DFT results

compound; symmetry; case; method; density of states within about 0.2 eV of the Fermi level [states/eV per atom]; energy relative to the unstrained cell [meV/atom]; mean in-plane stress, positive in tension [GPa]
Rb2PdF5; P4/mmm; +2.4% biaxial strain in the (100) plane, other dimensions held; rev-vdW-DF2; 0.076; 5.477; 1.694